First-principles data

ordered CdTe₀.₅S₀.₅ in Cm / GGA-PBEsol / max. Γ phonon freq. (computed cell) 274.6 cm-1 / CdS–CdTe mixing energy (P63mc endmembers as reference) 18.71 meV atom⁻¹
Zn2TeSe in P-4m2 / GGA-PBE / max. Γ phonon freq. (computed cell) 187.7 cm-1
Ba3SrO4 in Pm-3m / MACE-MPA-0 (machine-learned potential) / max. Γ phonon freq. (computed cell) 221.4 cm-1
tin oxide SnO₂ in P3₁21 / GGA-PBE / max. Γ phonon freq. (computed cell) 753.2 cm-1